DFT results

DFT-r2SCAN predicts that Ag₃Ca₂In (Cm) has a cell volume per atom of 24 A^3/atom.
DFT-r2SCAN gives Mg₆S₅Te (P31m) a formation energy from the elements of -1.5 eV/atom.
DFT-r2SCAN predicts that CPb₂Si₅ (Cmm2) has a computed VBM–CBM gap of 0.0 eV.
DFT-HSE06 gives WAlO4 (C2/m) a formation energy from the elements of -2.5 eV/atom.
DFT-r2SCAN gives Ge₂Ru (Pnnm) (remark: without LO-TO splitting) a maximum zone-center phonon frequency (no LO-TO splitting) of 276 cm⁻¹.
DFT (LDA) predicts that CInNSi (P3m1) has an electron effective mass m* of 0.23 m₀.
DFT-HSE06 gives Cd5Hg2S6Se (Imm2) (+2% uniaxial strain along [100]) (remark: without LO-TO splitting) a maximum zone-center phonon frequency (no LO-TO splitting) of 284 cm⁻¹.
DFT (LDA) predicts that ordered Ag₂Si₀.₅Ge₀.₅SeS₂ (Cm) has an electronic DOS in a window of about ±0.4 eV centered on the Fermi energy of 0.091 states/eV per atom.